Simulation summary

Formula & System & Theory & Remark & Mean Bader charge on Ti atoms [e] & Mean Bader charge on Hf atoms [e] & Mean Bader charge on Zr atoms [e] & Mean Bader charge on O atoms [e] \\
\hline
monoclinic Hf$_{0.5}$Zr$_{0.5}$O$_2$, space group P21/c, with Ti substituted on 6.25% of the cation sublattice & 0% biaxial strain relative to the polar phase's (111) plane, lowest-energy orientation for this phase, one Hf$_{15}$Zr$_{15}$Ti$_2$O$_{64}$ SQS cell & r²SCAN+rVV10 & the monoclinic phase is strongly distorted & 2.36 & 2.73 & 2.69 & -1.34 \\